First-principles data

With r²SCAN, we obtain for FeTh2Se5 (C2/c) a normalized first moment of the occupied Se 4p projected density of states about the VBM of -2.81 eV.
Calculations on Pt9ZnSb2 (#123) with r²SCAN yield a maximum ρλ over the transport axes of 36.3 ×10⁻¹⁶ Ω m².
With r²SCAN, we obtain for Mg2Rh3Sb (#65) a calculated band gap of 0.0 eV.
With r²SCAN, we obtain for SrCa2Zn (P4mm) an average volume of strontium atoms by Bader partitioning of 26.7 Å³, an average volume of calcium atoms by Bader partitioning of 35.5 Å³ and an average volume of zinc atoms by Bader partitioning of 46.5 Å³.